Computed values

We ran r2SCAN + T-matrix and Boltzmann transport on Sn substituting for C (Sn_C) in 4H-silicon carbide in P63mc (4H polytype, hexagonal (h) C site, neutral, 1e20 defects/cm³, averaged over directions) (remark: this method missed its lab check) and found that its decrease in the lattice contribution to the thermal conductivity at 300 K is 66 % and its thermal resistivity increment ΔW (300 K) is 4.6 m K/kW.